| formula | symmetry | system | experimental value | functional | remark | ionization potential [eV] |
|---|---|---|---|---|---|---|
| FeH2O2 | P-3m1 | free-standing 2D crystal, 1 layer | - | r2SCAN+rVV10 | - | 1.32 |
| HgSe | - | (110) film, about 9 Å thick | - | LAK | - | 5.49 |
| indium phosphide (InP) | - | (110)-oriented slab, about 8 Å thick | - | r²SCAN | - | 5.52 |
| silicon disulfide (SiS2) | P42/nmc | free-standing 2D crystal, 2 layers | - | RPBE+D3 | - | 5.54 |
| NaBH4 | P42/nmc | (001) surface, 8.7 Å film | - | PBEsol+D3(BJ) | - | 6.64 |
| STeTi | - | free-standing 2D crystal | - | HSE06 | doubtful | 5.39 |
| (100) ordered Ge0.5Si0.5O2 surface | Pmn21 | 8.4 Å film | - | HSE06@PBE | - | 8.27 |
| (0001) β-germanium nitride surface | - | 7.8 Å film | - | PBE0@PBE | - | 7.16 |
| ScNbCo2Sb2 | R3m | (11-20) surface, 8.3 Å film | - | LDA | - | 4.41 |
| (010) GeSeSnTe surface | Cm | 10.4 Å film | - | PBEsol | - | 4.58 |
| niobium(V) oxide (Nb2O5) | Pmmn | (010)-oriented surface, 19.3 Å film | Nb2O5 (phase not stated): ionisation energy 7.79 eV | PBEsol | - | 5.80 |
| monoclinic indium monoselenide | - | free-standing 2D crystal, 3 layers | - | r2SCAN+rVV10 | - | 5.66 |
| (11-20) ordered Mg0.5Zn0.5O surface | P3m1 | 9.9 Å film | - | PBE | - | 5.77 |
| (110) B2 potassium chloride surface | - | 13.2 Å film | KCl (Fm-3m): ionisation energy 8.72 eV (photoelectric threshold) | LDA | - | 5.78 |
| (11-20) As2Ga3Sb surface | P3m1 | 4.2 Å film | - | HSEsol | - | 5.55 |
| AsP2Si3 | - | free-standing 2D crystal | - | LDA | doubtful | 5.83 |
| Br6PbZr | P312 | free-standing 2D crystal, 3 layers | - | r2SCAN+D3(BJ) | - | 7.21 |
| 2H-tin disulfide | - | free-standing 2D crystal, 2 layers | SnS2 (P-3m1): ionisation energy 6.44 eV (single crystal, 300 K, slight surface contamination, possible band bending, XPS) | HSE06@PBE | - | 7.29 |
| (010) ordered Ga0.25Al0.75As surface | Cm | 8.0 Å film | - | LDA | - | 5.64 |
| (010) GeN4Si2 surface | P21/m | 7.4 Å film | - | PBE+D3(BJ) | - | 5.71 |
| (110) BCa3N3 surface | P4/mmm | 12.6 Å film | - | HSE06@PBE | - | 3.51 |
| carbon (C) | Fd-3m | (110)-oriented surface, 3.8 Å film, hydrogen-capped | - | vdW-DF2 | - | 4.49 |
| (10-10) 2H-gallium arsenide surface | - | 10.3 Å film | GaAs (F-43m): ionisation energy 5.4 eV (clean surface prepared in UHV, approximate) | LDA | - | 5.09 |
| (11-20) ordered AlP0.6As0.4 surface | R3m | 7.9 Å film | - | PBE | - | 5.72 |
| (11-20) ordered Sn0.5Ge0.25Si0.25 surface | R3m | 4.3 Å film, hydrogen-capped | - | PBEsol | - | 4.94 |
| (100) B2Te5 surface | I4/m | 12.0 Å film | - | PBEsol | - | 5.10 |
| bismuth phosphide (BiP) | R3m | (11-20)-oriented surface, 10.2 Å film | - | SCAN | - | 4.67 |
| MoSeTe | P-3m1 | free-standing 2D crystal, 4 layers | - | HSE06@PBE | - | 5.05 |
| BN | P-6m2 | sheet, 2 layers | - | PBEsol | doubtful | 5.94 |
| (110) rock-salt magnesium oxide surface | - | 14.9 Å film | MgO (Fm-3m): ionisation energy 6.7 eV (MIES) | LDA | - | 4.97 |
| (010) AlGaN6Sc4 surface | C2/m | 9.2 Å film | - | vdW-DF-cx | - | 3.22 |
| Hf2S4Se2Zr | C2/m | free-standing 2D crystal, 2 layers | - | rev-vdW-DF2 | - | 6.11 |